Task: estimate the CCSD(T)//ωB97X-D3(BJ) result for TiCl3(OSiH3)(g) dissociating to TiCl3(g) and SiH3O(g) (remark: not checked against measurements; some of this molecule's thresholds have a large triples correction).
Answer: dissociation energy at 0 K 4.98 eV

Task: estimate the r2SCAN with HSE06 band edges result for Rh on Si's site in 3C-SiC (space group F-43m) (in the growth that favours it most, with chemical potentials relative to the elements of -1.1 eV for Rh and -0.59 eV for Si) (remark: not checked against measurements).
Answer: energy of formation for net charge +1 with the electron chemical potential at the VBM 3.09 eV, energy of formation for net charge -1 with the electron chemical potential at the VBM 7.28 eV and ΔH_f (E_F = E_VBM + E_g/2) 4.20 eV